DFT results

According to PBEsol, AlCTi2 MAX phase has an atomic volume of 14 Å3/atom. According to LDA, hexagonal AlBN2 (space group P-6m2) (under 4 GPa) has a conduction-band effective mass of 0.50 m_e. According to AM05, PbHfH6 (space group R-3m) (remark: doubtful: it includes the strain energy of another functional's geometry) has a ΔE_f of 0.0 eV atom⁻¹. According to BLYP, hexagonal K2N2TeZn3 (space group P6/mmm) has an atomic volume of 27 Å3/atom.